DFT results

When SnPbBa2O6 (Fm-3m) is calculated with MACE-MPA-0 (machine-learned potential), the minimum optical phonon frequency ω_min at the Γ point (imaginary modes negative) is -108.0 cm^-1.

We ran SevenNet-l3i5 (machine-learned potential) on ordered Rb0.5Li0.5TaO3 (R3m) and found that its minimum optical phonon frequency ω_min at the Γ point (imaginary modes negative) is 62.40 cm^-1.

When alpha-zirconium is calculated with PET-OMAD-S (machine-learned potential), the minimum optical phonon frequency ω_min at the Γ point (imaginary modes negative) is 66.16 cm^-1.

We ran MEAM (force field) on omega-phase titanium ((10-10) in-plane biaxial strain of +3%) and found that its minimum optical phonon frequency ω_min at the Γ point (imaginary modes negative) is 86.91 cm^-1.

We ran PBEsol on ordered Hf0.5Zr0.25Ti0.25O2 (C222) ((001) biaxial strain, ε_∥ = +1.5%, ε_⊥ = 0) and found that its minimum optical phonon frequency ω_min at the Γ point (imaginary modes negative) is 106.9 cm^-1.

We ran SevenNet-0+D3(BJ) (machine-learned potential) on LaSbAl2O6 (R32) and found that its minimum optical phonon frequency ω_min at the Γ point (imaginary modes negative) is -182.9 cm^-1.

When CuAu-ordered Ga0.5Al0.5N is calculated with PBEsol, the minimum optical phonon frequency ω_min at the Γ point (imaginary modes negative) is 251.5 cm^-1.

When SnCdLi2Si2 (R3m) is calculated with MACE-MPA-0 (machine-learned potential), the minimum optical phonon frequency ω_min at the Γ point (imaginary modes negative) is 57.02 cm^-1.

When Hf3Si3N8 (R3) is calculated with PBEsol, the minimum optical phonon frequency ω_min at the Γ point (imaginary modes negative) is 83.29 cm^-1, the ε_∞ (isotropic average) is 6.666, the polarization-averaged long-wavelength refractive index is 2.582 and the extraordinary minus ordinary refractive index is -0.066.

When WZ indium arsenide is calculated with LDA, the minimum optical phonon frequency ω_min at the Γ point (imaginary modes negative) is 38.64 cm^-1.

When rock-salt CaTe (Fm-3m) (+1% uniaxial strain along [001]) is calculated with PET-MAD-S 1.6 (machine-learned potential), the minimum optical phonon frequency ω_min at the Γ point (imaginary modes negative) is 144.8 cm^-1.

We ran PET-OMat-S (machine-learned potential) on L12 GaFe3 (uniaxial strain ∥ [001]: -2.4%, transverse dimensions constant) and found that its minimum optical phonon frequency ω_min at the Γ point (imaginary modes negative) is 187.6 cm^-1.

We ran rVV10 on In2B2N3As (Pmm2) and found that its minimum optical phonon frequency ω_min at the Γ point (imaginary modes negative) is -539.2 cm^-1.

When SnCdAu10 (C2) is calculated with SevenNet-l3i5 (machine-learned potential), the minimum optical phonon frequency ω_min at the Γ point (imaginary modes negative) is 24.05 cm^-1.

When AlCu3 (P4/mmm) (uniaxial strain ∥ [001]: -4.5%, transverse dimensions constant) is calculated with EAM (force field), the minimum optical phonon frequency ω_min at the Γ point (imaginary modes negative) is 171.5 cm^-1.

We ran PET-MAD-S 1.6 (machine-learned potential) on Zn4CdSeTe4 (P4mm) and found that its minimum optical phonon frequency ω_min at the Γ point (imaginary modes negative) is -49.16 cm^-1.